* interstitial O atom in the vicinity of the a-La₂O₃/a-SiO₂ interface, distance to interface 1 = 5.3 Å, in a-La₂O₃, local coordination 3 La + 1 O at q = +2, 4 La at q = -2: TASK (remark: one site in one model; the same calculation in HSE06 missed its lab check) Et − Ev (+2/0), a-La₂O₃ 0.75 eV